Calculated properties

compound, symmetry, method, CIELAB lightness L*, a* value, color parameter b*, C*
Sc5TeSe5, C2/m, r2SCAN meta-GGA, 47, -2, -18, 19
Ca3Cu4Ga2, C2/m, r2SCAN meta-GGA, 85, -5, 5, 7
Hf3TiN4, R-3m, r2SCAN meta-GGA, 95, -1, 12, 12
Mo2SbS2, P21/m, r2SCAN meta-GGA, 70, 0.00, -3, 3
YMgRhAu, F-43m, r2SCAN meta-GGA, 78, 1, 9, 9
Ba2Ca2Zn, I4/mmm, r2SCAN meta-GGA, 81, 5, 10, 11
HfNbAl, Imma, r2SCAN meta-GGA, 80, 0.00, 2, 2
HgCd2O3, Imm2, r2SCAN meta-GGA, 46, 1, 3, 3
Sc3Ir4Si4, Immm, r2SCAN meta-GGA, 73, 3, 0.00, 3
SrPd4Ge12, Im-3, r2SCAN meta-GGA, 81, 1, -3, 3
Mg6Zn5Sn, Immm, r2SCAN meta-GGA, 90, -1, -3, 4
MgAg8Al2, C2/m, r2SCAN meta-GGA, 86, 4, 4, 6
Mg15Al, P-6m2, r2SCAN meta-GGA, 96, 0.00, 0.00, 0.00
MnNiIrAl, F-43m, r2SCAN meta-GGA, 77, 1, 9, 10
Pd6SiAs2, P-62m, r2SCAN meta-GGA, 81, -3, 5, 6
NiCu3Zn2, C2/m, r2SCAN meta-GGA, 85, 0.00, 8, 8
Hf4CN3, Pm-3m, r2SCAN meta-GGA, 92, -10, 33, 35
Sr2Au2Ga3, C2/m, r2SCAN meta-GGA, 81, 0.00, 12, 12
Sc4Mg, I4/mmm, r2SCAN meta-GGA, 77, -1, 4, 4
hcp rhenium, P63/mmc, r2SCAN meta-GGA, 79, 1, -3, 3
LaSn4, Imma, r2SCAN meta-GGA, 87, 1, 2, 3
Hf3CoNi2, P4/mmm, r2SCAN meta-GGA, 72, -1, 1, 1
Y2Ni3GaSn4, P-4m2, r2SCAN meta-GGA, 76, 2, 4, 4
Pt2Bi3Te, P-3m1, r2SCAN+rVV10, 83, 4, 1, 4
MgSi2, R-3m, r2SCAN meta-GGA, 70, -4, -6, 7
Sc2IrZn, Fm-3m, r2SCAN meta-GGA, 65, 7, -3, 8
MgCoNiAl, F-43m, r2SCAN meta-GGA, 79, 1, 12, 12
IrPt3Ge4, Pm, r2SCAN meta-GGA, 75, 0.00, -2, 2
Ni2Sb3As, Pm, r2SCAN meta-GGA, 83, -1, 0.00, 1
Zr2Pd3Ga4, Cmce, r2SCAN meta-GGA, 76, 2, 8, 8
Zr3Nb2Ir3, P63/mcm, r2SCAN meta-GGA, 79, -1, 2, 2
Sr2Au3Ge, Pmm2, r2SCAN meta-GGA, 73, 3, 2, 3